{"formula": "MgHgZnS3", "sg": "#44", "xc": "PET-OMat-S+D3(BJ) (machine-learned potential)", "remark": "without LO-TO splitting", "maximum zone-center phonon frequency (no LO-TO splitting) [cm^-1]": 365}
{"formula": "BaAgSi", "sg": "#198", "xc": "PET-MAD-S 1.6 (machine-learned potential)", "remark": "without LO-TO splitting", "maximum zone-center phonon frequency (no LO-TO splitting) [cm^-1]": 280}
{"formula": "BaNb2O6", "sg": "#12", "xc": "MACE-MPA-0 (machine-learned potential)", "remark": "without LO-TO splitting", "maximum zone-center phonon frequency (no LO-TO splitting) [cm^-1]": 796}
{"formula": "Ti3RuPd4", "sg": "#123", "xc": "PBEsol", "remark": "without LO-TO splitting", "maximum zone-center phonon frequency (no LO-TO splitting) [cm^-1]": 303}
{"formula": "TaPtAl", "sg": "#216", "xc": "PET-OMat-S (machine-learned potential)", "remark": "without LO-TO splitting", "maximum zone-center phonon frequency (no LO-TO splitting) [cm^-1]": 284}
{"formula": "Mg2FeGa3", "sg": "#63", "xc": "PET-OMat-S (machine-learned potential)", "remark": "without LO-TO splitting", "maximum zone-center phonon frequency (no LO-TO splitting) [cm^-1]": 298}
{"formula": "LaIr2GaGe", "sg": "P4/nmm", "xc": "PET-OMat-S (machine-learned potential)", "remark": "without LO-TO splitting", "maximum zone-center phonon frequency (no LO-TO splitting) [cm^-1]": 262}
{"formula": "Pd2AuCu2", "sg": "#12", "xc": "PET-MAD-S 1.6 (machine-learned potential)", "remark": "without LO-TO splitting", "maximum zone-center phonon frequency (no LO-TO splitting) [cm^-1]": 203}
{"formula": "BaZnIn4", "sg": "#63", "xc": "PET-OMAD-S (machine-learned potential)", "remark": "without LO-TO splitting", "maximum zone-center phonon frequency (no LO-TO splitting) [cm^-1]": 166}
{"formula": "CdSbI", "sg": "#11", "xc": "r2SCAN+D3(BJ)", "remark": "without LO-TO splitting", "maximum zone-center phonon frequency (no LO-TO splitting) [cm^-1]": 193}
{"formula": "Hg5S2Se2Te", "sg": "#119", "xc": "Stillinger-Weber (force field)", "remark": "without LO-TO splitting", "maximum zone-center phonon frequency (no LO-TO splitting) [cm^-1]": 339}
{"formula": "Mg3La3PdIn2", "sg": "#189", "xc": "MACE-MPA-0 (machine-learned potential)", "remark": "without LO-TO splitting", "maximum zone-center phonon frequency (no LO-TO splitting) [cm^-1]": 224}